Rh₂In₃(0001) surface (P3̄m1, trigonal), 16.4 Å thick layer
functional: PET-OMAD-S (machine-learned potential)
surface energy: 1.1 J/m²

WAlO₄(010) surface (P2₁/c, monoclinic), 6.8 Å thick layer
functional: HISS
calculated band gap: 0.0 eV

AuHgS(001) surface (C2/m, monoclinic), 6.5 Å thick layer
functional: DFT (PBEsol)
surface energy: 0.6 J/m²

Hf₂Zn (I4/mmm, tetragonal)
functional: r2SCAN meta-GGA
density of states within about 0.2 eV of the Fermi level: 0.650 states/eV per atom
mean Fermi velocity: 4.250 10⁵ m/s

Hf2Ni4ZnIn (P-3m1), (10-10) surface, 3.6 Å film
functional: r2SCAN meta-GGA
mean distance to the nearest neighbour: 2.407 Å
distance between the film's outermost nuclei: 2.423 Å
shortest distance between two atoms: 2.363 Å

ScPd₇As₂(100) surface (I4/mmm, tetragonal), 6.0 Å thick layer
functional: DFT (PBEsol)
surface energy: 1.4 J/m²

Li₂TlAsSe₄ (I4̄2m, tetragonal)
functional: HSE06 hybrid DFT
remark: doubtful
hole mass (harmonic mean over directions): 0.458 m_e

Lu₂GeSiO₇ (Cm, monoclinic), neutral interstitial copper atom (Cuᵢ), 33-atom supercell, elemental reference states
functional: HSE06 hybrid DFT
formation energy: 4.0 eV

θ-Al2O3 (C2/m), Cr substituting for Al (6-fold site), 1 in 12
functional: PBEsol+DMFT
largest lasting moment of a d shell in the paramagnet: 2.947 μB
largest instantaneous moment of a d shell: 3.076 μB

YRu₄P₂(001) surface (P4₂/mnm, tetragonal), 9.4 Å thick layer
functional: DFT-LDA
work function: 4.5 eV

beta-yttrium pyrosilicate (C2/m, monoclinic), manganese-for-silicon substitution (Mn(Si)), sublattice concentration 1/6
functional: HSE06 hybrid DFT
calculated widest gap near the Fermi level: 2.888 eV
calculated gap between filled and empty levels: 2.888 eV
net spin moment of the cell: 3 μB
largest spin moment on one atom: 2.462 μB

In₃Ga₂AlN₆ (P2, monoclinic), carbon-for-nitrogen substitution (C(N)) (next to 2 Ga and 2 In), sublattice concentration 1/12
functional: r2SCAN meta-GGA
lattice constant a: 4.754 Å
lattice constant b: 4.729 Å
lattice constant c: 7.486 Å
mean distance from the doped site to its 4 nearest neighbours: 2.082 Å
change in volume per atom: 0.854 %

NbWMo₂ (Fm3̄m, cubic), neutral antisite molybdenum on the tungsten sublattice (Mo(W)), 32-atom supercell, elemental reference states
functional: DFT (PBEsol)
formation energy: 0.1 eV

CaAuSb(101̄0) surface (P6₃mc, hexagonal), 8.1 Å thick layer
functional: HSE06 hybrid DFT
calculated smallest direct gap: 0.898 eV

KScSeTe (R3m), neutral Sc-on-K antisite, 28-atom cell
functional: DFT (PBEsol)
remark: doubtful: the moment doesn't fit the electron count, so bands are partly filled on this k-mesh
net spin moment of the cell: 1.406 μB
largest spin moment on one atom: 0.374 μB

BeCu₂Cl₄ (I4̄2m, tetragonal)
functional: DFT (PBEsol)
elastic constant C33: 51.40 GPa
elastic constant C44: 20.32 GPa
Poisson's ratio (Hill average): 0.326
longitudinal speed of sound in a polycrystal: 3.852 km/s
transverse speed of sound in a polycrystal: 1.959 km/s
elastic Debye temperature: 242.7 K